Ir5Mn in P2/m by PBEsol+DMFT → theoretical electronic band gap 0.0 eV
Mg2Cd3ZnS6 in P3m1, In substituting for Cd (site 1 of 3), 1 in 12 by LDA (remark: doubtful: the moment doesn't fit the electron count, so bands are partly filled on this k-mesh) → theoretical width of the largest electronic gap close to E_F 1.198 eV, theoretical E_LUMO − E_HOMO 0.000 eV
lithium bismuthate (LiBiO3) in R3c, W dopant on a Bi site (WBi), 1 out of 8 by r²SCAN (remark: doubtful: two programs disagree under PBEsol) → substitution energy -5.8 eV
Mo2Hg2O7 in P-1, vanadium dopant on a Mo site (site 1 of 2), 1 out of 8 by PBEsol → substitution energy 0.8 eV
Rh2Sn in Pnma, (001) surface, 4.0 Å film by MACE-MPA-0 (machine-learned potential) → E_surf 1.4 J/m²
ordered GaSe0.5S0.5 in Imm2 by r2SCAN+D3(BJ) → cell parameter a 3.666 Å, lattice parameter b 31.70 Å, c-axis length 6.344 Å, mass per unit volume 4.512 g/cm^3, mean nearest-neighbor separation 2.362 Å, mean interlayer distance 7.926 Å
LaSc2NO2 in P-3m1, neutral C interstitial, 54-atom cell by HSE06 → mean density of states in a window of roughly ±0.4 eV centred on E_F 0.154 states/eV per atom
AlFe2W(110) surface in P4/mmm, 16.1 Å thin film by r²SCAN → mean nearest-neighbor separation 2.457 Å, film thickness t from the outermost nuclear positions 14.52 Å, separation of the closest pair of atoms 2.361 Å
MgLa9Sn2 in P4/mmm, neutral Sn vacancy, 24-atom cell, from the pure elements by PBEsol → ΔE_f 3.9 eV
Fe2CoPt2Ni3 in P4mm, neutral Fe vacancy (next to 8 Ni and 4 Pt), 32-atom cell by r²SCAN → mean radial shift ⟨Δr⟩ of the defect's first neighbours (negative if inward) -0.016 Å, largest displacement magnitude among host-lattice atoms 0.039 Å
ordered Ta0.2Nb0.8Mo in P4/mmm by PBEsol → heat of formation -0.1 eV per atom
LaYLu4N6 in C2 by PBEsol (remark: doubtful: the cell and its end members may not have kept one structure) → ΔH_mix relative to LaY5N6 (C2/m) and LaLu5N6 (C2/m) 5.139 meV per atom